LiTl2MnBr5 (space group Cmc21) by r²SCAN+U+rVV10 => Mn quadrupolar coupling magnitude 14.7 MHz, highest zero-field quadrupole resonance frequency of the Mn nuclei 3.95 MHz
SrAg5Sn2 (space group Immm) by r²SCAN => average QTAIM atomic volume of Sr 21.0 Å^3, average QTAIM atomic volume of Ag 22.3 Å^3, average QTAIM atomic volume of Sn 25.7 Å^3